Calculated properties

Crystal  Space group  Functional  Result
Sc2WRh5B2  #127  DFT-r2SCAN  mean interband ε2 from 800 to 2500 nm 25
Y3Mg2Zr2  #65  DFT-r2SCAN  reflectance (450 nm) 53 %; reflectance (550 nm) 54 %; reflectance (633 nm) 57 %; reflectance (650 nm) 57 %
La2TiVS6  #14  r²SCAN shifted to the HSE06 gap  calculated onset above band gap 0.18 eV; onset of direct absorption at 10 per μm 1.48 eV; efficiency of an ideal solar cell 0.5 μm thick by direct absorption 26.9 %
La6NiGe2  P-62m  DFT-r2SCAN  reflectance (450 nm) 55 %; reflectance (550 nm) 53 %; reflectance (633 nm) 55 %; reflectance (650 nm) 55 %
Mg14CoVO16  Pmmm  r²SCAN+U  electron density of states mass 11 m_e; effective density of conduction states at 300 K 8.8e+20 per cm³; distance to the next conduction band of its spin 1.00 eV; hole density of states mass 17 m_e; effective density of valence states at 300 K 1.8e+21 per cm³; distance to the next valence band of its spin 0.02 eV
Bi2CuRuO6  P21/c  DFT-r2SCAN  gap slope with pressure 5.0 meV/GPa; calculated gap slope with log volume -0.55 eV; calculated least direct gap slope with log volume -1.51 eV; log moment slope with log volume 0.11; hydrostatic bulk modulus 110 GPa
C8H9F8N4NiP  #15  r²SCAN+rVV10 shifted to the HSE06 gap  onset of direct absorption at 1 per μm 3.97 eV; calculated onset above band gap 0.05 eV; onset of direct absorption at 10 per μm 4.83 eV; direct absorption at 589 nm 0.00 per μm; efficiency of an ideal solar cell 0.5 μm thick by direct absorption 0.0 %
Mg2HfS4  #91  DFT-r2SCAN  electron density of states mass 0.70 m_e; effective density of conduction states at 300 K 1.5e+19 per cm³; distance to the next conduction band 0.46 eV; hole mass 1.5 m_e; hole density of states mass 3.5 m_e; effective density of valence states at 300 K 1.6e+20 per cm³